Simulation summary

1. clean (111) surface of iridium, surface Ir atom (bonded to 9 Ir, and to F of the adsorbate; level with the adsorbate-free surface's top heavy atom; one of 2 alike) beside intact adsorbed TaF5, coverage 0.98 per nm²: PBEsol ΔSCF on r2SCAN+rVV10 geometries (remark: its lab check passed, but had no case like this) Ir 4f7/2 binding energy (referenced to the Fermi level, calibrated to one measured line) 60.62 eV, Ir 4f7/2 chemical shift referenced to the substrate's own Ir 4f7/2 line -0.19 eV